Calculated properties

PbZnTe2 (space group P-6m2), at 1 GPa by PBE+D3(BJ) -> ΔV/V -4.983 %
Al1 Cu6 Sn1 (space group Pmm2, no. 25), +1.5% [001] uniaxial strain by GGA-PBEsol -> unit cell dimension a 4.221 angstrom, unit cell dimension b 5.290 angstrom, unit cell dimension c 4.658 angstrom, D_calc 8.415 g/cm^3, ⟨dNN⟩ 2.555 angstrom, smallest first-neighbour distance of tin 2.645 angstrom